Simulation summary

formula & space group & theory & result \\
\hline
monoclinic Ga$_{12}$NiO$_{19}$ & C2/m, #12 & HSE & calculated minimum vertical gap between the valence and conduction bands 3.01 eV; calculated electronic band gap E$_g$ with SOC included 3.00 eV \\
tetragonal Th$_2$MnSrN$_5$ & I4/mcm, #140 & HSE & calculated minimum vertical gap between the valence and conduction bands 0.29 eV \\
Ag7NbS6 & Pc & HSE & calculated minimum vertical gap between the valence and conduction bands 1.74 eV; calculated electronic band gap E$_g$ with SOC included 1.68 eV; theoretical density 5.58 g/cm3; formation energy ΔE$_{cp}$ relative to the most competing phases 55 meV/atom \\
SrCdSn2O6 & R-3 & HSE & calculated minimum vertical gap between the valence and conduction bands 3.31 eV \\